Q: What does r2SCAN+rVV10 give for an F atom (in C5HF6O2; bonded to C; F-C 1.33 Å; one of 2 alike) of reacted hexafluoroacetylacetone (enol) (split into C5HF6O2 (on Hf) and H (on O)) on clean m-HfO2(-111) (surface concentration Γ = 0.76 nm⁻²) (remark: other products may be lower)?
A: The Δz above the uppermost heavy atom of the adsorbate-free surface is 2.2 Å.

Q: What does r2SCAN+rVV10 give for a Hf atom (in C9H17HfN2; bonded to 2 N and 5 C, and to 2 Si of the surface) of the adsorbed product of the step HfCp(NMe2)3 → Hf(C5H5)(NMe2)2* + NMe2* on bare Si(100) in the p(2×2) buckled-dimer reconstruction (surface concentration Γ = 0.85 nm⁻²) (remark: the product may have lower forms)?
A: The Δz above the uppermost heavy atom of the adsorbate-free surface is 1.7 Å.

Q: What does r2SCAN+rVV10 give for an N atom (in C4H13MoN2; bonded to 2 C and Mo; N-C 1.45 to 1.46 Å, N-Mo 1.89 Å) of the adsorbed product of the step O-Mo(NMe2)3* → O-MoH(NMe2)2* + MeN=CH2 (earlier: Mo(NMe2)4 binds at O-H and loses NMe2 as HNMe2) on OH-terminated α-cristobalite SiO2(101) bearing 4.9 single Si–OH groups per square nanometer (surface concentration Γ = 0.61 nm⁻²) (remark: not fully relaxed in its magnetic state; the product may have lower forms)?
A: The Δz above the uppermost heavy atom of the adsorbate-free surface is 2.8 Å.

Q: What does r2SCAN+rVV10 give for a Cl atom (in Cl3W; bonded to W, and to 2 Mo of the surface; Cl-W 2.44 Å, Cl-surface Mo 2.60 to 2.65 Å) of the adsorbed product of the step WCl4* → WCl3* + Cl* (earlier: WCl5 dissociates at its bond to Cl) on pristine molybdenum (110) substrate (surface concentration Γ = 0.89 nm⁻²) (remark: the product may have lower forms)?
A: The Δz above the uppermost heavy atom of the adsorbate-free surface is 2.3 Å.

Task: estimate the r2SCAN+rVV10 result for a Cl atom (bonded to Hf, and to Al of the surface; Cl-Hf 2.59 Å, Cl-surface Al 2.27 Å; one of 2 alike) of intact adsorbed HfCl4 on pristine (0001) facet of α-phase Al2O3 (surface concentration Γ = 0.73 nm⁻²) (remark: at best metastable, as a reacted form is lower).
Answer: Δz above the uppermost heavy atom of the adsorbate-free surface 2.4 Å